First-principles data

formula; symmetry; system; functional; result
YPbPS; P4/mmm; -; DFT-PBE; formation energy -1.1 eV/atom
InGa5As3Bi3; P3m1; keeping the InGa5As3Sb3 lattice; DFT (LDA); "mean distance to the nearest neighbour 2.508 Å; mean distance from the Bi site to its 4 nearest neighbours 2.620 Å"
MoTe4Br; -; atomically thin sheet, uniaxial strain ε_yy = -1%, y in-plane and ⊥ shortest lattice vector; DFT-PBEsol; electron affinity 4.1 eV
Nb2CN; Pmmm; -; DFT-PBE; "lattice constant a 3.139 Å; lattice constant b 6.311 Å; lattice constant c 8.925 Å; density 7.957 g/cm³; mean distance to the nearest neighbour 2.206 Å; shortest distance from C to its first shell of neighbours 2.181 Å"